DFT results

Formula & Space group & Method & Result & experiment \\
\hline
Al₂SiZr & I4/mmm & DFT (r2SCAN) & theoretical density 4.32 g/cm3; formation energy ΔEcp relative to the most competing phases 43 meV per atom; E_coh 4.86 eV atom⁻¹; density of states at the Fermi level 0.41 per eV per atom & - \\
AlBiO₆SrTi & R3 & DFT (r2SCAN) & theoretical density 6.78 g/cm3; formation energy ΔEcp relative to the most competing phases 46 meV per atom; E_coh 5.78 eV atom⁻¹ & - \\
Pt8AsTe7 & R3m & DFT (r2SCAN) & theoretical density 11.28 g/cm3; formation energy ΔEcp relative to the most competing phases 28 meV per atom; E_coh 4.37 eV atom⁻¹; density of states at the Fermi level 0.43 per eV per atom & - \\
BeGeO₆Te & P4₂nm & r²SCAN+rVV10 & theoretical density 6.06 g/cm3; formation energy ΔEcp relative to the most competing phases 76 meV per atom; E_coh 4.76 eV atom⁻¹ & - \\
Cl₁₂CoCr₃ & C2/m & r²SCAN+U+rVV10 & theoretical density 3.05 g/cm3; formation energy ΔEcp relative to the most competing phases 23 meV per atom & - \\
BiO₅PbV & C2/m & DFT (r2SCAN) & theoretical density 7.45 g/cm3; formation energy ΔEcp relative to the most competing phases 9 meV per atom; E_coh 4.91 eV atom⁻¹ & - \\
Cd5Te4S & R3m & r²SCAN+rVV10 & theoretical density 5.62 g/cm3; formation energy ΔEcp relative to the most competing phases 32 meV per atom; E_coh 2.50 eV atom⁻¹ & - \\
AlP & P4/nmm & r²SCAN+rVV10 & theoretical density 2.31 g/cm3; formation energy ΔEcp relative to the most competing phases 355 meV per atom; E_coh 4.02 eV atom⁻¹ & AlP (F-43m): density = 2.42 g/cm³, cohesive energy = 193 kcal/mol \\
BCa₁₅O₄₈ScSe₁₅ & P1 & r²SCANh & theoretical density 3.90 g/cm3 & - \\
N₄OPY₃ & I4/mcm & DFT (r2SCAN) & theoretical density 5.74 g/cm3; formation energy ΔEcp relative to the most competing phases -15 meV per atom; E_coh 6.24 eV atom⁻¹ & - \\
Cu₄LiSb & F-43m & DFT-PBEsol & theoretical density 7.72 g/cm3; density of states at the Fermi level 0.09 per eV per atom & - \\
BeHgTe₄Zn₂ & I-42m & r²SCAN+rVV10 & theoretical density 6.33 g/cm3; formation energy ΔEcp relative to the most competing phases 6 meV per atom; E_coh 2.67 eV atom⁻¹ & - \\
Fe₂LaP₂ & I4/mmm & DFT (r2SCAN) & theoretical density 6.14 g/cm3; formation energy ΔEcp relative to the most competing phases 7 meV per atom; E_coh 4.92 eV atom⁻¹; density of states at the Fermi level 0.43 per eV per atom & - \\
B₂Co₂TcW & Pmc2₁ & DFT (r2SCAN) & theoretical density 11.78 g/cm3; formation energy ΔEcp relative to the most competing phases 4 meV per atom; E_coh 6.33 eV atom⁻¹; density of states at the Fermi level 0.57 per eV per atom & - \\
MgO₄S & I4₁/amd & DFT (r2SCAN) & theoretical density 3.27 g/cm3; formation energy ΔEcp relative to the most competing phases 73 meV per atom; E_coh 4.72 eV atom⁻¹ & MgO4S (orthorhombic): density = 2.908 g/cm³ (calculated crystallographic density); MgO4S (phase not stated): cohesive energy = 2708.1 kJ/mol (298.15 K, atomisation enthalpy at 298 K) \\
CFe₅Ga₃ & P6₃/mcm & DFT (r2SCAN) & theoretical density 7.77 g/cm3; formation energy ΔEcp relative to the most competing phases 175 meV per atom; E_coh 4.32 eV atom⁻¹; density of states at the Fermi level 0.44 per eV per atom & - \\
Ce11BiO24 & P2/m & DFT (r2SCAN) & theoretical density 7.34 g/cm3; formation energy ΔEcp relative to the most competing phases 23 meV per atom; E_coh 6.65 eV atom⁻¹ & - \\
Fe₃Sc₂Si₅ & P4/mnc & DFT (r2SCAN) & theoretical density 4.95 g/cm3; formation energy ΔEcp relative to the most competing phases -7 meV per atom; E_coh 5.09 eV atom⁻¹; density of states at the Fermi level 0.36 per eV per atom & density = 4.82 g/cm³ \\
BaZn7Sc16O32 & P-43m & r²SCANh & theoretical density 4.44 g/cm3; formation energy ΔEcp relative to the most competing phases 50 meV per atom & - \\
Cu₆Ga₄LaO₂₄Rh₄Y & P23 & DFT (r2SCAN) & theoretical density 7.01 g/cm3; formation energy ΔEcp relative to the most competing phases 23 meV per atom; E_coh 4.84 eV atom⁻¹ & - \\
Ba₂GeTe₄ & P2₁/m & r²SCAN+rVV10 & theoretical density 5.37 g/cm3; formation energy ΔEcp relative to the most competing phases 33 meV per atom; E_coh 3.87 eV atom⁻¹ & - \\
LuN₃O₂P₂ & Pnma & DFT (r2SCAN) & theoretical density 5.46 g/cm3; formation energy ΔEcp relative to the most competing phases 58 meV per atom; E_coh 5.69 eV atom⁻¹ & - \\
Bi₂C₂HfSc₂ & R-3m & r²SCAN+rVV10 & theoretical density 8.59 g/cm3; formation energy ΔEcp relative to the most competing phases 74 meV per atom; E_coh 5.83 eV atom⁻¹; density of states at the Fermi level 0.22 per eV per atom & - \\
SSeSi₆Ti₄ & Amm2 & DFT (r2SCAN) & theoretical density 4.37 g/cm3; formation energy ΔEcp relative to the most competing phases 27 meV per atom; E_coh 5.11 eV atom⁻¹; density of states at the Fermi level 0.19 per eV per atom & - \\